{"formula": "reactant complex of the gas-phase reaction Ru(chd)(CO)2 + SiH3NHSiH3 → RuH(N(SiH3)2)(chd)(CO)2", "case": "singlet; second reactant: a molecular model of an imide bridge; surface modeled: silicon nitride; chd: 1,3-cyclohexadiene", "xc": "ωB97X-D3(BJ)", "ΔS with respect to the free reactants at 298 K and 1 bar [J/(mol K)]": -203.9, "length of the additional Ru-Si bond between the two reactants [Å]": 2.40, "Mayer bond order of the extra ruthenium–silicon bond connecting the two reactant fragments": 0.70, "length of the additional Ru-H bond between the two reactants [Å]": 1.64, "Mayer bond order of the extra ruthenium–hydrogen bond connecting the two reactant fragments": 0.55, "sum of Hirshfeld atomic charges Σq over the fragment from reactant 1 [e]": 0.18}
{"formula": "reactant complex of the gas-phase ligand exchange Ir(EtCp)(cod) + Al(CH3)3 → Ir(CH3)(cod) + Al(EtCp)(CH3)2", "case": "singlet; cod: 1,5-cyclooctadiene", "xc": "ωB97X-D3(BJ)", "ΔS with respect to the free reactants at 298 K and 1 bar [J/(mol K)]": -184.4, "length of the additional C-Al bond between the two reactants [Å]": 2.62, "Mayer bond order of the extra carbon–aluminum bond connecting the two reactant fragments": 0.17, "sum of Hirshfeld atomic charges Σq over the fragment from reactant 1 [e]": 0.19}